We ran DFT-r2SCAN on B on an interfacial Si site (coincidence interface, Si-terminated CoSi2(111) / Ti(0001)) (0.86 nm² of interface per solute atom, supercell with 7:12 surface cells, rotation angle 10.9°, in-plane strains in Ti of -2.2% and -2.2%) (remark: not checked against measurements; an idealized interface, with no sites tried inside the Ti; the partner has distorted; the fracture surfaces are metastable; may depend strongly on the coverage; the host has moments that may be an artifact; the interface was relaxed in a higher electronic state; the conductor would break within itself first) and found that its free-surface segregation energy from a substitutional site in bulk CoSi2, solute on the Ti fracture surface (negative if bound) is -0.62 eV.